CHCHCC* → C2H2* + C2* on Si-terminated CoSi2(111) was studied in r2SCAN+rVV10//rev-vdW-DF2 (remark: the same calculation in rev-vdW-DF2 missed its lab check), where its activation energy from the adsorbed reactant equals 0.96 eV. Within r2SCAN+rVV10, an inhibitor layer of CF3C2H4SH (bound by CF3C2H4SH → C3H4SF3* + ½ H2) on clean tungsten (110) surface (1.48 nm² supercell) (remark: this method missed its lab check on layers' densities and losses; its electronic state is in doubt) is found to have an incremental reaction energy per molecule from 0 to 0.7 molecules per nm² of -2.66 eV, an incremental reaction energy per molecule from 0.7 to 1.3 molecules per nm² of -2.73 eV, an incremental reaction energy per molecule from 1.3 to 2 molecules per nm² of -2.83 eV, an incremental reaction energy per molecule from 2 to 2.7 molecules per nm² of -2.83 eV, an incremental reaction energy per molecule from 2.7 to 3.4 molecules per nm² of -2.83 eV and an incremental reaction energy per molecule from 3.4 to 4 molecules per nm² of -2.77 eV. BaBi3 (Pm-3m) (r2SCAN structure) was studied in LAK (remark: without dispersion, so weakly bound layers or chains may lie too far apart; the lattice has imaginary phonons at 295 K in one or more functionals), where its ρ₀λ product (constant mean free path approximation) equals 13.4 ×10⁻¹⁶ Ω m². Within a mean-field microkinetic model on r2SCAN+rVV10//rev-vdW-DF2 (worse than guessing on published processes), Mo thermal ALD on Mo(321) with Mo(CO)6 as the precursor and H2 as the co-reactant (doses: 10 Pa for 2 s then 100 Pa for 10 s, with 5 s purges) (remark: this model missed its lab check; every site acts as a step edge in the model; the model has no sink for the precursor's carbon, so any that stays limits growth; saturation is unsure, as dense layers rebuild the surface; unlimited, CVD-like growth from an endless supply of gas, with solid C favoured) is found to have a net Mo deposition per ALD cycle at 400 °C of 3500 atoms/nm². the gas-phase dissociative ionization e⁻ + Sn(OH)(dmamp) → Sn(OH)⁺ + dmamp + 2 e⁻ (dmamp: 1-dimethylamino-2-methyl-2-propoxo) was studied in B2GP-PLYP-D3(BJ)//ωB97X-D3(BJ) (remark: not checked against measurements), where its minimum energy thermochemically required for the reaction at 0 K equals 11.08 eV. Within harmonic transition-state theory on RPBE//rev-vdW-DF2, the loss of one H atom from adsorbed SiHF3 to the Si/Ti-terminated Ti5Si3(0001) surface, leaving SiF3* and H* (remark: the program warned about an electronic state; its magnetic state may differ from rev-vdW-DF2's; the barrier may be too low, as DFT didn't follow the whole path; it probably has a faster way to split) is found to have a log10 of the forward rate coefficient in s⁻¹ at 200 °C of 10.9, a log10 of the forward rate coefficient in s⁻¹ at 300 °C of 11.3 and a log10 of the forward rate coefficient in s⁻¹ at 400 °C of 11.7. Within rev-vdW-DF2//r2SCAN+rVV10, the etch step (*Ge)2GeCl2 + HCl(g) → (*Ge)GeCl3 + *GeH (HCl breaking the Ge-Ge back bond; once the site has reacted with 1 HCl) on Ge(111) with one Cl on each top Ge atom (1.25 nm² surface cell) (remark: r2SCAN+rVV10 missed its lab check on barriers; a barrierless path may exist; a higher saddle may lie on the way; includes the strain of a crowded layer; other bonds change too; the product isn't quite the equation's; the saddle covers only a later part of the step; the saddle covers only part of the step) is found to have a reverse barrier of 0.93 eV. Within r2SCAN on r2SCAN+rVV10 geometries, a C atom (in C2H6Ga; bonded to 3 H and Ga; one of 2 alike) of reacted GaMe3 (split into C2H6Ga (on Si) and CH3 (on Si)) on clean Si(100)-p(2×2) with buckled dimers (coverage = 0.85/nm2) (remark: other products may be lower) is found to have a ground-state Bader charge of C of -0.38 e, a final-state Bader charge of C, including the core-hole charge of -1.22 e, an increase in the adsorbate's Bader electron population with the core hole (an overestimate of the charge transfer) of 0.37 and a max–min spread in initial-state C 1s chemical shifts among like atoms of 0.09 eV.